Calculations on cleavage along a (111) plane doped with Hf at Cu sites in cubic Cu (copper) [No. 225] (4.52 Hf atoms/nm² (1 per 4 primitive surface cells), charge-neutral supercell, cleaved between atomic layers 2.06 Å apart) with PBEsol on rescaled r²SCAN geometries (remark: the same calculation in r2SCAN missed its lab check) yield a change in the relaxed work of separation per Hf atom (its segregation energy from the crystal to the new surface, negative if it embrittles) of -0.47 eV and a relative change in the relaxed work of separation (from the pure crystal's) of -10.4 %.